Calculated properties

Crystal	Space group	System	Method	Calculated band-gap energy [eV]
tetragonal MgAg₂GeO₄ (100)	#82	slab thickness = 7.5 Å	HSE	2.1
tetragonal Pd₇AlGe₂ (100)	#139	slab thickness = 6.0 Å	GGA-PBEsol	0.0
TaRu2Ge	-	(100) film, about 8 Å thick (on the ordered crystal's own axes), with Os for the outermost Ru	LDA	0.0
tetragonal LiAgAlGaS₄	#82	-	DD-r²SCANH	4.2
monoclinic Zr₅Ni₂	#15	-	r²SCAN	0.0
YGaAl2	P4/mmm	-	HSE	0.0
trigonal Li₂SrSe₂ (112̄0)	#164	slab thickness = 6.4 Å	HSE	3.2
RbScS₂	-	(112̄0) thin film, ~10 Å thick, outermost Rb replaced by Cs	HSE	2.8
rhombohedral Ba₂SrRu₃O₉	#166	-	MS1	0.0
orthorhombic InGa₂Sb₃ (110)	#36	slab thickness = 13.0 Å	r²SCAN	1.0
monoclinic Ni₃AgSn₂Bi (010)	#8	slab thickness = 6.3 Å	LDA	0.0
Sc4PtCu2Ga	R-3m	(10-10) surface, 4.0 Å film	HSE	0.0
tetragonal ErTiSi (100)	#129	slab thickness = 4.0 Å	r²SCAN	0.0
tetragonal BaMgBiH (100)	#129	slab thickness = 4.7 Å	LDA	1.2
monoclinic InScAl₂O₆	#8	-	LDA	2.1
monoclinic La₄BiP₂Te	#10	-	HSE	0.0
tetragonal V₄W₃Cr (110)	#123	slab thickness = 4.3 Å	HISS	0.0
cubic Sc₂RuCo (110)	#225	slab thickness = 8.8 Å	HSE	0.0
V2Se5	Pmmn	-	r²SCAN+rVV10	0.4
triclinic Se₃S₅	#1	-	HSE03	2.2
cubic ReSeTe	#216	-	HSE03+SOC	0.4
In₂Ga₂S₃Se	-	two-dimensional crystal	TPSS	2.0
Mg2NbPd3	P4/mmm	(101) surface, 5.6 Å film	GGA-PBEsol	0.0
tetragonal ZnIn₂GeN₄ (100)	#121	slab thickness = 7.1 Å	HISS	0.6
tetragonal NbAu (110)	#123	slab thickness = 10.0 Å	GGA-PBEsol	0.0
RhNiCu2	R-3m	-	HSE	0.0
triclinic Ta₂AgF₁₂	#2	two-dimensional crystal, 2-layer slab	HSE12s	0.0
trigonal Na₂ThF₆ (112̄0)	#162	slab thickness = 5.6 Å	HSE12+SOC	8.4
Co3NiCu3	Imm2	-	r²SCAN	0.0
BaPt₄Al₄	-	(101) thin film, thickness ≈ 8 Å, indices referred to the ordered cell, Ga substituted for the outermost Al	HISS+SOC	0.0
monoclinic CoPd₂ (001)	#12	slab thickness = 11.9 Å	HISS	0.0
L12 CrNi₃	-	-	vdW-DF2	0.0